DFT results

- MnAu2In (space group Pmmm): r²SCAN density of states within about 0.4 eV of the Fermi level 0.367 states/eV per atom, largest spin moment on one atom 4.201 μB
- SnZnAg2S2Te2 (space group #40): GGA-PBEsol density of states within about 0.4 eV of the Fermi level 0.360 states/eV per atom, energy relative to the Fmm2 order 48.17 meV/atom
- Al4Cu4La3 (space group #217): r²SCAN density of states within about 0.4 eV of the Fermi level 0.418 states/eV per atom
- Mo3TaSSe7 (space group #6): GGA-PBEsol density of states within about 0.4 eV of the Fermi level 0.315 states/eV per atom